Simulation summary

r2SCAN run on diamond cubic Si, (S_Si–Ni_i) defect complex, net spin 1 μB at charge +1 and 0 μB at charge 0, in a metastable form at charge +1 (remark: it has rearranged away from the named sites) finished: generalized coordinate change ΔQ, charge states +1/0 = 2.62 amu^½ Å, peak atomic displacement for the +1/0 charge-state pair = 0.22 Å